First-principles data

fluorinated (001) surface of monoclinic HfO2 with a bridging F coverage of 7.6 nm⁻², C atom (bonded to H, N and C; one of 2 alike) of intact adsorbed pyridine, areal coverage of 0.95 per square nanometer | HSE06 ΔSCF on r²SCAN+rVV10 geometries (remark: its lab check passed, but had no case like this; one of several forms of this termination; the surface is metastable, as it has a lower form) | C 1s binding energy (referenced to the vacuum level of the adsorbate-free surface, calibrated to one measured line): 291.82 eV